Calculated properties

Crystal  System  Method  Remark  E_seg at the most stable segregation site, relative to a substitutional site in bulk NiSi (negative if bound) [eV]
B_Si substitutional defect at the (011) twin boundary in MnP-type NiSi  one solute per 0.66 nm² of boundary area  RPBE  not checked against measurements  -0.18